First-principles data

[PBEsol ΔSCF on r2SCAN+rVV10 geometries] pristine InP(110), surface P atom (bonded to H and 3 In; 0.3 Å below the adsorbate-free surface's top heavy atom) beside the adsorbed product of the step N2H4 → NHNH2* + H* (N2H4 dissociates at a bond to H), adsorbed at a surface density of 0.68 × 10¹⁴ per cm² (remark: its lab check passed, but had no case like this; the product may have lower forms): EB(P 2p3/2) (adsorbate-free surface E_vac = 0, calibrated to one experimental line) = 134.23 eV, P 2p3/2 core-level shift with respect to the substrate line = 0.73 eV
[PBEsol ΔSCF on r2SCAN+rVV10 geometries] 0.5 ML O(3-fold hollow)/Mo(110)-(2×1), P atom (in C4H10O3P; bonded to 3 O and C) of reacted BuPO3H2 (split into C4H10O3P (on Mo) and H (on O)), adsorbed at a surface density of 0.55 × 10¹⁴ per cm² (remark: its lab check passed, but had no case like this; other products may be lower): P 2p3/2 BE (vs. EF, one-point calibration to experiment) = 133.31 eV
[HSE06 ΔSCF] Al2O3/Si(001), added P atom (bonded to 1 O at 1.65 Å and 2 Si at 2.30 to 2.31 Å; 0.5 Å into the Si from the interface) at a Si dangling bond (backed by two Si and one O) with P in place of the Si (charge 0; 0.5 Å into the Si from the interface) in a stack (remark: atoms' shifts narrowly missed their lab check; one small model of the interface): P 2p3/2 peak position in binding energy (zero at the Si VBM, one-point experimental calibration) = 129.56 eV